Calculated properties

PBEsol run on BiFeO3 [R3c], +1.5% biaxial strain in the (0001) plane (remark: not the ground state) finished: a = 5.542 Å, cell length c = 13.18 Å, density ρ = 8.892 g/cc, average nearest-neighbor distance = 2.044 Å, shortest Bi nearest-neighbour distance = 2.376 Å, largest Bi–ligand distance in the first coordination shell = 2.447 Å; vs lab value: unstrained BiFeO3 (R3c): density = 8.38 g/cm³ (bulk); unstrained BiFeO3 (rhombohedral perovskite, R3c): a = 5.581, c = 13.876 Å (298 K)